Calculated properties

compound & symmetry & experiment & functional & remark & result \\
\hline
NaTl2MoF6 & Fm-3m & - & r2SCAN+U & the magnetic order is undecided & spontaneous magnetization 0.22 T; energy of the lowest non-ferromagnetic order relative to the ferromagnetic state 0.0 meV per magnetic atom \\
Fe2MnAl & I4/mmm & Fe2MnAl (L2_1, Fm-3m): saturation moment per atom = 0.395 μB & r2SCAN & - & spontaneous magnetization 0.00 T; absolute spin polarisation at the Fermi level 0.00 % \\
tetragonal O$_{4}$TaV & I4$_{1}$md & - & r2SCAN & - & spontaneous magnetization 0.35 T; energy of the lowest non-ferromagnetic order relative to the ferromagnetic state 10 meV per magnetic atom \\
MnRhZn6 & Fm-3m & - & r2SCAN & - & spontaneous magnetization 0.00 T; absolute spin polarisation at the Fermi level 0.00 % \\
tetragonal GdO$_{4}$V & I4$_{1}$/amd & - & r2SCAN+U & - & spontaneous magnetization 0.00 T; energy of the lowest non-ferromagnetic order relative to the ferromagnetic state -1 meV per magnetic atom \\
orthorhombic NiO$_{4}$S & Cmcm & - & r2SCAN+U+rVV10 & - & spontaneous magnetization 0.00 T; energy of the lowest non-ferromagnetic order relative to the ferromagnetic state -10 meV per magnetic atom \\